compound, space group, functional, remark, total-energy difference E − E_F-43m [meV per atom]
BiIn, "R-3m, no. 166", LDA, doubtful: it includes the strain energy of another functional's geometry, 18.31